Within r2SCAN on r2SCAN+rVV10 geometries, a V atom (in C6H18N3V; bonded to 3 N, and to Si of the surface) of the adsorbed product of the step Si-H* + V(NMe2)4 → Si-V(NMe2)3* + HNMe2 on H/Si(100)-(2×1) (1 ML, one H per dimer atom) (areal coverage of 0.85 per square nanometer) (remark: the product may have lower forms) is found to have a Bader charge of V (ground state) of 1.65 e, a Bader charge of V (with the core hole, counting its charge) of 1.33 e, a local spin moment of V (ground state) of 1.11 μB, a local spin moment of V (with the core hole) of 1.84 μB and an adsorbate's gain of Bader electrons with the core hole (which overstates the charge transfer) of 0.52.
interstitial V in amorphous TaC (optimized from starting points in the largest free-volume pockets, avg. over sites) was studied in r2SCAN meta-GGA (remark: a learned potential made the glass), where its Bader charge of V (at rest) equals 1.18 e, its Bader volume of V (at rest) equals 9.7 Å³, its magnetic moment of V (at rest) equals 0.2 μB and its distance from V to its nearest atom (at rest) equals 2.03 Å.
one V atom on suspended single-layer 1H-MoSe2 with one O substituting for Se on the upper side (relaxed adsorption configuration, approached from below) was studied in r2SCAN+rVV10, where its Bader charge of V equals 0.94 e, its Hirshfeld moment of V equals 3.22 μB, its net spin moment equals 5 μB, its shortest V-Se distance equals 2.41 Å and its shortest V-Mo distance equals 2.95 Å.
Within r2SCAN meta-GGA, interstitial V in TiC [Fm-3m] is found to have a Bader charge of V of 1.13 e, a magnetic moment of V of 0 μB, a relaxation volume of 21.6 Å³, a shortest V-C distance of 1.87 Å and a shortest V-Ti distance of 2.27 Å.